a-Sn0.62Ga0.2Hf0.1Si0.08O1.9 / r2SCAN+rVV10 (remark: a learned potential made the glass; this method failed its lab check; its conductivities tend to be low) / kAF (T = 600 K): 0.867 W/m·K